How well do first-principles methods describe C15 YbFe2?

Lattice constant a. Calculations give 6.978 Å with DFT (PBEsol). Experiment gives 7.244 Å (C15 Laves, X-ray diffraction) and 7.239 Å (MgCu2 type (C15)).